When the dissociation of adsorbed CO into C and O adatoms on Rh(211) with 5.6 preadsorbed C atoms per nm² (lateral cell area: 1.07 nm²) is calculated with rev-vdW-DF2 (remark: not checked against measurements; the surface itself rearranges; the layer has a lower arrangement that the search missed), the reaction energy at infinite separation of the adsorbed species is 1.23 eV.
We ran optB88-vdW//rev-vdW-DF2 on the bond-breaking step Al(CH₃)₃* → Al(CH₃)₂* + CH₃* on η2-CuAl(001) (b < c < a) terminated in Al/Cu (remark: this method puts whole depositions too far uphill) and found that its reaction energy at infinite separation of the adsorbed species is -0.32 eV.
When the reaction CH3C(CH2)NH* → CH2C(CH2)NH* + H* on Hf/N-terminated HfN(100) is calculated with rev-vdW-DF2 (remark: not checked against measurements), the reaction energy at infinite separation of the adsorbed species is -0.09 eV.
When the reaction CH3CH2OH* → CH3CH2O* + H* on Ru(0001) precovered with 0.6 cymene per nm² (1.59 nm² cell, cymene: p-cymene) is calculated with r²SCAN+rVV10//rev-vdW-DF2 (remark: not checked against measurements), the reaction energy at infinite separation of the adsorbed species is -0.78 eV.
We ran r²SCAN+rVV10//rev-vdW-DF2 on the reaction cyclo[C(CH2CH3)CH2CH2CH2CH2]* → cyclo[C(CH2CH3)CH2CH2CH2CH]* + H* on Ir(100) (remark: not checked against measurements) and found that its reaction energy at infinite separation of the adsorbed species is -0.87 eV.
We ran r²SCAN+rVV10//rev-vdW-DF2 on the reaction AlH(CH3)Cl* → Al(CH3)Cl* + H* on Al/Ru-terminated RuAl(110) (remark: this method puts whole depositions too far uphill; the slab's lower magnetic state isn't used) and found that its reaction energy at infinite separation of the adsorbed species is -0.02 eV.
We ran rev-vdW-DF2//r²SCAN+rVV10 on the etch step HF(g) → F (on 1 Zr) + H (on 1 O), with the surface's Zr-O formed, and Zr-O parted (HF splitting its H-F bond, starting over Zr and O) on adsorbate-free monoclinic ZrO₂(001) (1.07 nm² slab model) (remark: not checked against measurements; the surface is metastable, as it has a lower form) and found that its E_rxn (product minus isolated reactants) is -2.73 eV.
When scission of chemisorbed Ni(NO) into adsorbed Ni and adsorbed NO on Al-terminated Ni₂Al₃(101̄1) is calculated with r²SCAN+rVV10//rev-vdW-DF2 (remark: this method puts whole depositions too far uphill; a ligand is bound by another atom than usual), the reaction energy at infinite separation of the adsorbed species is -1.08 eV.